Computed values

Si0.625Ge0.375/Si on Si0.625Ge0.375(001) by HSE06 + spin-orbit coupling → conduction-band offset (Si minus Si0.625Ge0.375) -0.317 eV, valence-band offset (Si0.625Ge0.375 minus Si) 0.201 eV, computed Eg(Si0.625Ge0.375) 0.990 eV, computed Eg(Si) 0.875 eV
In0.25Al0.1875Ga0.5625As/GaP1−xSbx (x = 0.3125) heterostructure on GaAs(001) by HSE06 + spin-orbit coupling → conduction-band offset (GaP0.6875Sb0.3125 minus In0.25Al0.1875Ga0.5625As) 0.345 eV, valence-band offset (In0.25Al0.1875Ga0.5625As minus GaP0.6875Sb0.3125) -0.154 eV, computed Eg(In0.25Al0.1875Ga0.5625As) 1.26 eV, computed Eg(GaP0.6875Sb0.3125) 1.46 eV
InxGa1−xAs (x = 0.3125)/Al0.4375Ga0.5625As0.75Sb0.25 heterostructure on GaAs(001) by HSE06 + spin-orbit coupling → conduction-band offset (Al0.4375Ga0.5625As0.75Sb0.25 minus In0.3125Ga0.6875As) 0.630 eV, valence-band offset (In0.3125Ga0.6875As minus Al0.4375Ga0.5625As0.75Sb0.25) -0.0551 eV, computed Eg(In0.3125Ga0.6875As) 0.878 eV, computed Eg(Al0.4375Ga0.5625As0.75Sb0.25) 1.45 eV
InxGa1−xSb (x = 0.25)/InxAl1−xSb (x = 0.375) heterostructure on In0.25Al0.75Sb(001) by HSE06 + spin-orbit coupling → conduction-band offset (In0.375Al0.625Sb minus In0.25Ga0.75Sb) 0.726 eV, valence-band offset (In0.25Ga0.75Sb minus In0.375Al0.625Sb) 0.279 eV, computed Eg(In0.25Ga0.75Sb) 0.244 eV, computed Eg(In0.375Al0.625Sb) 1.25 eV
GaSb/In0.5Al0.375Ga0.125As0.75Sb0.25 heterostructure on GaSb(001) by HSE06 + spin-orbit coupling → conduction-band offset (In0.5Al0.375Ga0.125As0.75Sb0.25 minus GaSb) -0.339 eV, valence-band offset (GaSb minus In0.5Al0.375Ga0.125As0.75Sb0.25) 0.438 eV, computed Eg(GaSb) 0.589 eV, computed Eg(In0.5Al0.375Ga0.125As0.75Sb0.25) 0.688 eV
GaN/In0.25Al0.375Ga0.375N heterostructure on GaN(10−10) by HSE06 + spin-orbit coupling → conduction-band offset (In0.25Al0.375Ga0.375N minus GaN) -0.256 eV, computed Eg(GaN) 3.22 eV, computed Eg(In0.25Al0.375Ga0.375N) 2.95 eV
InxAl1−xP (x = 0.875)/InP heterostructure on InP(001) by HSE06 + spin-orbit coupling → conduction-band offset (InP minus In0.875Al0.125P) -0.167 eV, valence-band offset (In0.875Al0.125P minus InP) -0.0215 eV, computed Eg(In0.875Al0.125P) 1.57 eV, computed Eg(InP) 1.38 eV
β-Al0.75In0.5Ga0.75O3/β-Al1.5In0.25Ga0.25O3 heterostructure on β-Ga2O3(001) by a dielectric-dependent hybrid + spin-orbit coupling → conduction-band offset (β-Al1.5In0.25Ga0.25O3 minus β-Al0.75In0.5Ga0.75O3) 0.813 eV, computed Eg(β-Al0.75In0.5Ga0.75O3) 4.99 eV, computed Eg(β-Al1.5In0.25Ga0.25O3) 6.21 eV
AlAs/ZnxCd1−xS (x = 0.4375) heterostructure on Ge(110) by HSE06 + spin-orbit coupling (remark: this method failed a lab check: barrier for electrons) → conduction-band offset (Zn0.4375Cd0.5625S minus AlAs) -0.598 eV
InxGa1−xN (x = 0.0625)/AlN heterostructure on GaN(0001) by HSE06 + spin-orbit coupling → conduction-band offset (AlN minus In0.0625Ga0.9375N) 1.54 eV, computed Eg(In0.0625Ga0.9375N) 2.96 eV, computed Eg(AlN) 5.08 eV
Al0.0625Ga0.9375As0.6875P0.3125/GaAs on GaAs(001) by HSE06 + spin-orbit coupling → conduction-band offset (GaAs minus Al0.0625Ga0.9375As0.6875P0.3125) -0.189 eV, valence-band offset (Al0.0625Ga0.9375As0.6875P0.3125 minus GaAs) -0.123 eV, computed Eg(Al0.0625Ga0.9375As0.6875P0.3125) 1.62 eV, computed Eg(GaAs) 1.30 eV
GaAs/In0.1875Al0.3125Ga0.5As0.625P0.375 heterostructure on GaAs(001) by HSE06 + spin-orbit coupling → conduction-band offset (In0.1875Al0.3125Ga0.5As0.625P0.375 minus GaAs) 0.305 eV, valence-band offset (GaAs minus In0.1875Al0.3125Ga0.5As0.625P0.375) 0.326 eV, computed Eg(GaAs) 1.30 eV, computed Eg(In0.1875Al0.3125Ga0.5As0.625P0.375) 1.93 eV
GaAs/AlAs heterostructure on Al0.875Ga0.125As(001) by HSE06 + spin-orbit coupling → conduction-band offset (AlAs minus GaAs) 0.115 eV, valence-band offset (GaAs minus AlAs) 0.602 eV, computed Eg(GaAs) 1.27 eV, computed Eg(AlAs) 1.99 eV; vs experimental value: the interface of GaAs with AlAs: conduction band offset 0.29 eV (AlAs's edge is the higher, 300 K), valence band offset 0.5 eV (in size)
SrSnO3/SrxPb1−xSnO3 (x = 0.5) heterostructure on SrSnO3(001) by a dielectric-dependent hybrid + spin-orbit coupling (remark: this method failed a lab check: barrier for electrons) → conduction-band offset (Sr0.5Pb0.5SnO3 minus SrSnO3) 0.108 eV
AlP/ZnS heterostructure on AlP(110) by HSE06 + spin-orbit coupling (remark: this method failed a lab check: barrier for electrons) → conduction-band offset (ZnS minus AlP) 0.320 eV
Al0.8125Ga0.1875As0.75Sb0.25/GaAs on GaAs(001) by HSE06 + spin-orbit coupling → conduction-band offset (GaAs minus Al0.8125Ga0.1875As0.75Sb0.25) -0.118 eV, valence-band offset (Al0.8125Ga0.1875As0.75Sb0.25 minus GaAs) 0.00331 eV, computed Eg(Al0.8125Ga0.1875As0.75Sb0.25) 1.42 eV, computed Eg(GaAs) 1.30 eV
GaAs/In0.0625Al0.75Ga0.1875As0.9375Sb0.0625 heterostructure on GaAs(001) by HSE06 + spin-orbit coupling → conduction-band offset (In0.0625Al0.75Ga0.1875As0.9375Sb0.0625 minus GaAs) 0.187 eV, valence-band offset (GaAs minus In0.0625Al0.75Ga0.1875As0.9375Sb0.0625) 0.262 eV, computed Eg(GaAs) 1.30 eV, computed Eg(In0.0625Al0.75Ga0.1875As0.9375Sb0.0625) 1.75 eV
GaSb/In0.5625Ga0.4375As0.6875Sb0.3125 heterostructure on GaSb(001) by HSE06 + spin-orbit coupling → conduction-band offset (In0.5625Ga0.4375As0.6875Sb0.3125 minus GaSb) -0.713 eV, valence-band offset (GaSb minus In0.5625Ga0.4375As0.6875Sb0.3125) 0.259 eV, computed Eg(GaSb) 0.589 eV
InP/InxAl1−xAs (x = 0.1875) heterostructure on InP(001) by HSE06 + spin-orbit coupling → conduction-band offset (In0.1875Al0.8125As minus InP) 0.479 eV, valence-band offset (InP minus In0.1875Al0.8125As) -0.110 eV, computed Eg(InP) 1.38 eV, computed Eg(In0.1875Al0.8125As) 1.75 eV
LaScO3/SrHfO3 heterostructure on KNbO3(001) by a dielectric-dependent hybrid + spin-orbit coupling (remark: this method failed a lab check: barrier for electrons) → conduction-band offset (SrHfO3 minus LaScO3) -0.419 eV
KNbO3/CaZrxTi1−xO3 (x = 0.75) heterostructure on CaZr0.75Ti0.25O3(001) by a dielectric-dependent hybrid + spin-orbit coupling (remark: this method failed a lab check: barrier for electrons) → conduction-band offset (CaZr0.75Ti0.25O3 minus KNbO3) 1.66 eV
PbHfxSn1−xO3 (x = 0.5)/BaxPb1−xSnO3 (x = 0.5) heterostructure on NdScO3(001) by a dielectric-dependent hybrid + spin-orbit coupling (remark: this method failed a lab check: barrier for electrons) → conduction-band offset (Ba0.5Pb0.5SnO3 minus PbHf0.5Sn0.5O3) -0.601 eV
GaAs/Al0.4375Ga0.5625As on Al0.4375Ga0.5625As(001) by HSE06 + spin-orbit coupling → conduction-band offset (Al0.4375Ga0.5625As minus GaAs) 0.358 eV, valence-band offset (GaAs minus Al0.4375Ga0.5625As) 0.262 eV, computed Eg(GaAs) 1.29 eV, computed Eg(Al0.4375Ga0.5625As) 1.91 eV
AlSb/Al0.75Ga0.25Sb on AlSb(110) by HSE06 + spin-orbit coupling → conduction-band offset (Al0.75Ga0.25Sb minus AlSb) -0.0129 eV, valence-band offset (AlSb minus Al0.75Ga0.25Sb) -0.127 eV, computed Eg(AlSb) 1.54 eV, computed Eg(Al0.75Ga0.25Sb) 1.40 eV